Calculated properties

α-cristobalite SiO2(101) with 4.9 single silanols per nm², reaction O-Mn(iPr-amd)* + H2S → O-Mn(SH)* + HiPr-amd (co-reactant's ligand exchange; following O-H* + Mn(iPr-amd)2 → O-Mn(iPr-amd)* + HiPr-amd; the grafted Mn is bonded to one O and one OH of the surface; iPr-amd = N,N'-diisopropylacetamidinato), 1.63 nm² cell | r²SCAN+rVV10 | bond distance of the new Mn-S bond in the product state: 2.30 Å